Crystal	Space group	Theory	Crystal density [g cm⁻³]	ΔE vs. competing phases [meV atom⁻¹]	E$_{coh}$ [eV per atom]	expt.
orthorhombic IrPSe	Pca2$_{1}$	r2SCAN meta-GGA	10.10	-137	5.10	IrPSe (pyrite type, P213): density 10.3 g/cm³ (298 K, ordered, X-ray density)